DFT results

r²SCAN run on V2TaCAs (Cmcm) finished: formation energy per atom = -0.54 eV atom⁻¹
r2SCAN+rVV10 run on Ta2NS2 (P-3m1) finished: crystal density = 9.15 g/cm^3, formation energy with respect to competing phases = 105 meV/atom, cohesive energy (E_coh) = 6.73 eV atom⁻¹, electronic density of states at the Fermi level N(EF) = 0.28 per eV per atom
r²SCAN run on Ir4FeMn (P4mm) finished: formation energy per atom = -0.18 eV atom⁻¹
r²SCAN run on pyrochlore NaSbO3 finished: magnetic moment per atom = 0.00 Bohr magnetons per atom
r2SCAN+U run on VMnLiCl6 (Pnn2) finished: largest atomic magnetic moment = 4.49 μ_B, spontaneous magnetization = 0.00 T, energy change from FM to the most stable non-FM ordering = -1 meV per magnetic atom
PBE run on LaNi2Sn2 (P21/m) finished: magnetic moment per atom = 0.00 Bohr magnetons per atom
rev-vdW-DF2 run on TaTlBr6 (F-43m) (remark: the crystal is unstable) finished: reaction energy for loss of bromine as a solid = 0.89 eV per Br atom
r2SCAN+rVV10 run on KSbSeS (Cc) finished: magnetic moment per atom = 0.00 Bohr magnetons per atom
r2SCAN+rVV10 run on Zn2As2O7 (C2/m) finished: G = 37 GPa, modulus of elasticity = 102 GPa
r²SCAN run on ScGdB4C4 (P4/m) finished: bulk modulus = 184 GPa
HSE06 run on AuLaO2 (Cmcm) finished: calculated VBM–CBM gap = 2.12 eV
r2SCAN+U run on OsScFe2O8 (Cmmm) finished: formation energy per atom = -1.91 eV atom⁻¹
r2SCAN+U run on Mn2TeO6 (R3) finished: largest atomic magnetic moment = 4.22 μ_B, spontaneous magnetization = 0.00 T, energy change from FM to the most stable non-FM ordering = -16 meV per magnetic atom
r²SCAN run on ZnPdFe2Mn2 (P4/nmm) finished: crystal density = 8.03 g/cm^3, formation energy with respect to competing phases = 47 meV/atom, cohesive energy (E_coh) = 3.73 eV atom⁻¹, electronic density of states at the Fermi level N(EF) = 0.54 per eV per atom
r2SCAN+rVV10 run on Ba2SbBSe5 (C2/m) finished: volume = 31.0 Å³/atom
PBEsol run on Cr4FeGaSi2 (I4/mcm) finished: volume = 11.7 Å³/atom
r²SCAN run on NiMgScSb2 (R3m) finished: magnetic moment per atom = 0.00 Bohr magnetons per atom
HSE06 run on TaBO4 (I41/amd) finished: calculated VBM–CBM gap = 5.26 eV
r²SCAN run on Ca3MnS4 (R-3m) finished: volume = 21.6 Å³/atom
HSE06 run on Sr2LuNbO6 (P21/c) finished: calculated VBM–CBM gap = 4.95 eV
r²SCAN run on NaFe2O2N (Cm) finished: magnetic moment per atom = 0.00 Bohr magnetons per atom
r²SCAN run on BaLaZnOsO6 (R3) finished: largest atomic magnetic moment = 1.32 μ_B, spontaneous magnetization = 0.00 T, energy change from FM to the most stable non-FM ordering = -27 meV per magnetic atom
PBE run on NiMgSi2 (Cmcm) finished: magnetic moment per atom = 0.00 Bohr magnetons per atom
HSE06 with spin-orbit coupling run on Tl2ZnSnSe4 (I-42m) finished: Eg,dir − Eg (HSE06+SOC) = 0.00 eV, HSE06 energy gap without minus with spin-orbit interaction = 0.20 eV
PBE run on La2MnCo3 (R-3m) finished: largest atomic magnetic moment = 2.70 μ_B, spontaneous magnetization = 0.44 T, unsigned degree of spin polarisation at EF = 34 %, energy change from FM to the most stable non-FM ordering = 3 meV per magnetic atom
r2SCAN+rVV10 run on La(OH)Se·2H2O (Amm2) finished: magnetic moment per atom = 0.00 Bohr magnetons per atom
DFT (r2SCAN) run on MnAgF3 (I4/mcm), start: r²SCAN finished: energy gap Eg of the r²SCAN calculation used as input to G₀W₀ = 0.57 eV
r²SCAN run on IrTeBr (P-3m1) finished: calculated VBM–CBM gap = 1.35 eV
r²SCAN run on IrSb (P6_3/mmc) finished: crystal density = 13.34 g/cm^3, formation energy with respect to competing phases = 96 meV/atom, cohesive energy (E_coh) = 5.06 eV atom⁻¹, electronic density of states at the Fermi level N(EF) = 0.45 per eV per atom
r²SCAN run on Au2LuNaCl6 (P-1) finished: volume = 27.2 Å³/atom
r2SCAN+rVV10 run on RuAc6I10 (P-1) finished: volume = 45.1 Å³/atom
r²SCAN run on double perovskite OsFeSr2O6 finished: magnetization μ_0M (r2SCAN) = 0.00 T